* HoFe2Si2 [I4/mmm, No. 139]: r²SCAN with the RPA's correction mean energy of a set of vacancies with the RPA's correction 2.39 eV
* CsBaPS4 [Pnma]: HSE06 hybrid DFT computed least direct gap 3.51 eV, computed band gap with spin-orbit coupling 3.48 eV
* Ga14AlWO24 [P1]: r2SCAN meta-GGA (remark: the magnetic order is undecided) magnetic moment 0.00 μB per atom
* Zn$_{2}$TeO$_{5}$ [C2/c]: r²SCAN+rVV10 formation energy -1.45 eV per atom